Compound & Symmetry & Case & Method & Strain energy per atom [meV atom⁻¹] & Average in-plane stress (tensile positive) [GPa] \\
\hline
ScNbC₂ & R-3m, #166 & +0.5% biaxial strain in the (0001) plane & MACE-MPA-0 (machine-learned potential) & 0.762 & 2.035 \\